Simulation summary

Q: What does WC give for titanium vanadium carbide (Ti2VC3) (#71) (remark: doubtful: it includes the strain energy of another functional's geometry)?
A: The energy of mixing ΔE_mix (reference states: TiC and VC, both in space group Fm-3m) is -4.688 meV per atom.